Measurements on ZrO2 (phase not stated) find an electron affinity of 2.4 eV. Within PBE, the (100) surface of t-ZrO2 (9.0-Å-thick slab) is found to have an electron affinity of 2.23 eV.
CeTiS2 in R-3m was studied in MACE-MPA-0 (machine-learned potential) (remark: without LO-TO splitting), where its highest phonon wavenumber at q = 0 (without LO–TO splitting) equals 300 1/cm.
Within RPBE, KSbO3 in R-3 is found to have a calculated max. energy gap near EF of 3.102 eV and a calculated highest occupied to lowest unoccupied eigenvalue gap of 3.102 eV.
Within Stillinger-Weber (force field), Cd3 Se3 Te1 Zn1 in R3m is found to have an average volume per atom of 27.9 Å³/atom.